We ran PBE0-D3(BJ)/SMD//B3LYP-D4 on the aqueous cleavage of the Si-O bond of SiF2-O in the ring SiF2O(SiH2O)4 (a cluster model of SiO2) by HF2⁻ (3 further explicit waters, etchant at 1 mol/L, associative path) (remark: this method missed its lab check; the change with temperature is unreliable) and found that its per-bond log10 TST rate (rate in s⁻¹) for 1 M etchant at T = 80 °C is 6.1.
We ran r2SCAN-D4/SMD//B3LYP-D4 on W–O bond cleavage in WO2(OH)-OWO2OH (a cluster model of WO3) by OH⁻ in aqueous solution (4 further explicit waters, etchant at 1 mol/L, hydrolysis) (remark: this method missed its lab check; the change with temperature is unreliable; the metal has fewer neighbors than in many solids, so may react far more easily than its film; the metal may hold too few waters; ωB97M-V's barriers on metals are below measured ones; forms with a further bridge, which can be much lower, were left out) and found that its per-bond log10 TST rate (rate in s⁻¹) for 1 M etchant at T = 80 °C is 6.7.
We ran DLPNO-CCSD(T)/CBS//B3LYP-D4 plus ωB97M-V/SMD solvation on Ge–Si bond cleavage in GeH2(OH)-SiH3 (a cluster model of SiGe) by HF2⁻ in aqueous solution (3 further explicit waters, etchant at 1 mol/L, direct path with no adduct) (remark: this method missed its lab check; the change with temperature is unreliable; ωB97M-V's barriers for Ge and SiGe are far above those from measured etch rates) and found that its per-bond log10 TST rate (rate in s⁻¹) for 1 M etchant at T = 80 °C is -12.3.
We ran LC-ωPBE-D3(BJ)/SMD//B3LYP-D4 on the aqueous cleavage of the Ge-O bond of Ge(OH)3-OSiH3 (a cluster model of SiGe's oxide) by acetic acid (3 further explicit waters, etchant at 1 mol/L, associative path) (remark: this method missed its lab check; the change with temperature is unreliable) and found that its per-bond log10 TST rate (rate in s⁻¹) for 1 M etchant at T = 80 °C is 2.9.
We ran DLPNO-CCSD(T)/CBS//B3LYP-D4 plus ωB97M-V/SMD solvation on HF2⁻ attack on cluster-modeled low-k organosilicate (Si(CH3)(OH)2-OH) in water with Si-O bond rupture (3 further explicit waters, etchant at 1 mol/L, associative path) (remark: this method missed its lab check; the change with temperature is unreliable) and found that its per-bond log10 TST rate (rate in s⁻¹) for 1 M etchant at T = 80 °C is 0.7.
We ran r2SCAN-D4/SMD//B3LYP-D4 on the aqueous-phase reaction of F⁻ with SiH(SiH3)2-SiH3 (Si cluster model) that breaks the Si-Si bond (3 further explicit waters, etchant at 1 mol/L, direct path with no adduct) (remark: this method missed its lab check; the change with temperature is unreliable) and found that its per-bond log10 TST rate (rate in s⁻¹) for 1 M etchant at T = 80 °C is -7.3.
When the Zn-O bond-breaking reaction between HBr and Zn(OH)(H2O)2-OZn(OH)(H2O)2 in water (model cluster for oxides of In, Ga, Zn or Sn, including IGZO and ITO) (3 further explicit waters, etchant at 1 mol/L, its parts already together, a path on which the metal first binds the new group) is calculated with PBE0-D3(BJ)/SMD//B3LYP-D4 (remark: this method missed its lab check; the change with temperature is unreliable; the metal has fewer neighbors than in many solids, so may react far more easily than its film; the metal may hold too few waters; ωB97M-V's barriers on metals are below measured ones; forms with a further bridge, which can be much lower, were left out), the log10 of the Eyring rate constant per bond (s⁻¹) at 80 °C and 1 M preassociated etchant is 7.0.
We ran DLPNO-CCSD(T)/CBS//B3LYP-D4 plus ωB97M-V/SMD solvation on Si–O bond cleavage in Si(OH)3-OSi(OH)3 (a cluster model of SiO2) by OH⁻ in aqueous solution (no further explicit waters, etchant at 1 mol/L, associative path) (remark: this method missed its lab check; the change with temperature is unreliable; with so few waters the separated reactants lie too high, so the etchant seems too reactive) and found that its per-bond log10 TST rate (rate in s⁻¹) for 1 M etchant at T = 80 °C is 6.7.
We ran ωB97M-V/C-PCM//B3LYP-D4 on the aqueous cleavage of the Si-O bond of Si(CH3)3-OSi(OH)3 (a cluster model of a silylated oxide or low-k film) by HF with acetic acid (3 further explicit waters, etchant at 1 mol/L, its parts already together, associative path) (remark: this method missed its lab check; the change with temperature is unreliable) and found that its log10 of the Eyring rate constant per bond (s⁻¹) at 80 °C and 1 M preassociated etchant is -5.5.
We ran PBE0-D3(BJ)/SMD//B3LYP-D4 on the aqueous cleavage of the Si-O bond of Si(CH3)3-OSi(CH3)2(OSi(CH3)3) by acid hydrolysis with H3O⁺ (3 further explicit waters, etchant at 1 mol/L, direct path with no adduct) (remark: this method missed its lab check; the change with temperature is unreliable; probably too high, as the hydronium must stay beside the bond) and found that its per-bond log10 TST rate (rate in s⁻¹) for 1 M etchant at T = 80 °C is -2.1 and its per-bond log10 TST rate (rate in s⁻¹) for 1 M etchant at T = 160 °C is -0.8.
When the aqueous cleavage of the Ge-H bond of Ge(GeH3)2(OH)-H (a cluster model of germanium) by HF (3 further explicit waters, etchant at 1 mol/L, direct path with no adduct) is calculated with PBE0-D3(BJ)/SMD//B3LYP-D4 (remark: this method missed its lab check; the change with temperature is unreliable; ωB97M-V's barriers for Ge and SiGe are far above those from measured etch rates), the per-bond log10 TST rate (rate in s⁻¹) for 1 M etchant at T = 80 °C is -6.0.
We ran PBE0-D3(BJ)/SMD//B3LYP-D4 on Ge–O bond cleavage in GeH2(SiH3)-OH (a cluster model of SiGe) by HF in aqueous solution (3 further explicit waters, etchant at 1 mol/L, associative path) (remark: this method missed its lab check; the change with temperature is unreliable) and found that its per-bond log10 TST rate (rate in s⁻¹) for 1 M etchant at T = 80 °C is 2.3.
We ran r2SCAN-D4/SMD//B3LYP-D4 on the aqueous cleavage of the Si-N bond of SiH-NH at a corner of the cage Si4(NH)6, whose other corners bear H (a cluster model of silicon nitride) by F⁻ (3 further explicit waters, etchant at 1 mol/L, associative path) (remark: this method missed its lab check; the change with temperature is unreliable; ωB97M-V's Si-N barriers are far below those from measured etch rates) and found that its per-bond log10 TST rate (rate in s⁻¹) for 1 M etchant at T = 80 °C is 3.9.
We ran ωB97M-V/C-PCM//B3LYP-D4 on Si–Sn bond cleavage in SiH3-SnH3 (a cluster model of SiGeSn) by HF2⁻ in aqueous solution (3 further explicit waters, etchant at 1 mol/L, associative path) (remark: this method missed its lab check; the change with temperature is unreliable) and found that its per-bond log10 TST rate (rate in s⁻¹) for 1 M etchant at T = 80 °C is 3.7.
When Ga-P bond breaking by acid hydrolysis (H3O⁺, aqueous) in the Ga(OH)2(H2O)-PH2 cluster model of GaP (2 further explicit waters, etchant at 1 mol/L, hydrolysis) is calculated with DLPNO-CCSD(T)/CBS//B3LYP-D4 plus ωB97M-V/SMD solvation (remark: this method missed its lab check; the change with temperature is unreliable; the metal has fewer neighbors than in many solids, so may react far more easily than its film; the metal may hold too few waters; ωB97M-V's barriers on metals are below measured ones), the per-bond log10 TST rate (rate in s⁻¹) for 1 M etchant at T = 80 °C is 2.3 and the per-bond log10 TST rate (rate in s⁻¹) for 1 M etchant at T = 160 °C is 4.1.
We ran PBE0-D3(BJ)/SMD//B3LYP-D4 on the aqueous oxidation of the Si-Si bond of SiH(GeH3)2-SiH3 (a cluster model of SiGe) by HO2⁻ (3 further explicit waters, etchant at 1 mol/L, multistep oxidation) (remark: this method missed its lab check; the change with temperature is unreliable) and found that its per-bond log10 TST rate (rate in s⁻¹) for 1 M etchant at T = 80 °C is 4.0.
When Ga–P bond cleavage in Ga(OH)2(H2O)-PH2 (a cluster model of GaP) by OH⁻ in aqueous solution (3 further explicit waters, etchant at 1 mol/L, hydrolysis) is calculated with DLPNO-CCSD(T)/CBS//B3LYP-D4 plus ωB97M-V/SMD solvation (remark: this method missed its lab check; the change with temperature is unreliable; the metal has fewer neighbors than in many solids, so may react far more easily than its film; the metal may hold too few waters; ωB97M-V's barriers on metals are below measured ones), the per-bond log10 TST rate (rate in s⁻¹) for 1 M etchant at T = 80 °C is -1.2.
When Si–N bond cleavage in SiF3-NHSiH3 (a silicon nitride cluster model) by OH⁻ with N(CH3)4⁺ in aqueous solution (3 further explicit waters, etchant at 1 mol/L, its parts already together, associative path) is calculated with PBE0-D3(BJ)/SMD//B3LYP-D4 (remark: this method missed its lab check; the change with temperature is unreliable; ωB97M-V's Si-N barriers are far below those from measured etch rates), the log10 of the Eyring rate constant per bond (s⁻¹) at 80 °C and 1 M preassociated etchant is 4.7.
We ran DLPNO-CCSD(T)/CBS//B3LYP-D4 plus ωB97M-V/SMD solvation on the reaction in which HOCl oxidizes the Si-Si bond of the silicon model cluster SiH2(SiH3)-SiH3 in water (3 further explicit waters, etchant at 1 mol/L, one-step oxidation) (remark: this method missed its lab check; the change with temperature is unreliable) and found that its per-bond log10 TST rate (rate in s⁻¹) for 1 M etchant at T = 80 °C is -6.2.
We ran DLPNO-CCSD(T)/CBS//B3LYP-D4 plus ωB97M-V/SMD solvation on the aqueous oxidation of the Si-Si bond of SiH2(SiH3)-SiH3 (a cluster model of silicon) by H2O2 with H3O⁺ (3 further explicit waters, etchant at 1 mol/L, its parts already together, one-step oxidation) (remark: this method missed its lab check; the change with temperature is unreliable) and found that its log10 of the Eyring rate constant per bond (s⁻¹) at 80 °C and 1 M preassociated etchant is -7.0.
We ran PBE0-D3(BJ)/SMD//B3LYP-D4 on the aqueous cleavage of the Si-O bond of Si(OSi(OH)3)(OH)2-OSi(OH)3 (a cluster model of SiO2) by OH⁻ (3 further explicit waters, etchant at 1 mol/L, associative path) (remark: this method missed its lab check; the change with temperature is unreliable) and found that its per-bond log10 TST rate (rate in s⁻¹) for 1 M etchant at T = 80 °C is 3.5.
When the aqueous cleavage of the Si-O bond of Si(NH2)2(OH)-OSiH3 (a cluster model of silicon oxynitride) by OH⁻ (3 further explicit waters, etchant at 1 mol/L, associative path) is calculated with ωB97M-V/C-PCM//B3LYP-D4 (remark: this method missed its lab check; the change with temperature is unreliable), the per-bond log10 TST rate (rate in s⁻¹) for 1 M etchant at T = 80 °C is 4.4.
When the aqueous cleavage of the Sn-O bond of Sn(CH3)(OH)2-OSn(OH)2CH3 (a cluster model of a tin-oxo resist) by H2PO4⁻ (3 further explicit waters, etchant at 1 mol/L, a path on which the metal first binds the new group) is calculated with LC-ωPBE-D3(BJ)/SMD//B3LYP-D4 (remark: this method missed its lab check; the change with temperature is unreliable; the metal has fewer neighbors than in many solids, so may react far more easily than its film; the metal may hold too few waters; ωB97M-V's barriers on metals are below measured ones; forms with a further bridge, which can be much lower, were left out), the per-bond log10 TST rate (rate in s⁻¹) for 1 M etchant at T = 80 °C is 7.4 and the per-bond log10 TST rate (rate in s⁻¹) for 1 M etchant at T = 160 °C is 8.5.
We ran ωB97M-V/C-PCM//B3LYP-D4 on the aqueous cleavage of the Si-H bond of Si-H at a corner of a ten-atom cage cut from silicon and capped with H, as on a (111) face (a cluster model of silicon) by HF (3 further explicit waters, etchant at 1 mol/L, direct path with no adduct) (remark: this method missed its lab check; the change with temperature is unreliable) and found that its per-bond log10 TST rate (rate in s⁻¹) for 1 M etchant at T = 80 °C is -8.4.